[r2SCAN meta-GGA] interstitial H near the a-SiO2/a-InGaZnO4 interface (model 2), 3.1 Å inside a-InGaZnO4 from interface 1, coordinated by 1 O (q = +1) or 1 Zn (q = -1) (remark: one site in one model; one charge is only metastable; its depth differs with its charge; the same calculation in HSE06 missed its lab check): transition level above valence band of amorphous InGaZnO4 (+1/-1) = 2.57 eV
[r2SCAN meta-GGA] V_O–H complex near the a-Al2O3/a-InGaZnO4 interface, 0.2 Å from interface 1 on the amorphous InGaZnO4 side (remark: one site in one model; one charge is only metastable; the glass itself may hold the carrier; the passivant doesn't stay bonded at the defect; its depth differs with its charge; the same calculation in HSE06 missed its lab check): transition level above valence band of amorphous InGaZnO4 (+3/+1) = 1.65 eV